{"formula": "zinc-blende ZnTe", "case": "Si-for-Te substitution (Si_Te), charge -2", "xc": "DFT (PBEsol)", "remark": "its small supercell probably lowers the symmetry", "radial distance R of the 4 nearest Zn atoms from Si [Å]": 2.32, "longitudinal force constant Φ_L(Si–Zn) for the 4 Zn atoms nearest to Si [eV/Å²]": 7.3}